First-principles data

Formula  Symmetry  Theory  V/N [Å3/atom]
Pb4SSeTe2  Pm  rev-vdW-DF2  31.7